Task: estimate the SevenNet-l3i5 (machine-learned potential) result for YSc4Hf in Amm2, #38 (remark: without LO-TO splitting).
Answer: highest phonon wavenumber at q = 0 (without LO–TO splitting) 181 cm-1

Q: What does r²SCAN give for Si_Ga in In3GaP2Sb2 in R3m, #160 (1 in every 4 substituted)?
A: The a is 4.344 Å, the unit-cell edge length c is 42.37 Å, the average nearest-neighbor distance at the 4-coordinate dopant site is 2.556 Å and the volume change per atom is 0.398 %.

Task: estimate the r²SCAN result for the (110) surface of LaScPd2 in P4/mmm (11.9 Å film).
Answer: DOS within ~0.2 eV of EF 0.817 states/eV per atom

Task: estimate the PET-OMat-S (machine-learned potential) result for Cd_Li in RbLiZnO2 in I-4m2, #119 (1 in every 5 substituted).
Answer: ΔE_sub 3.91 eV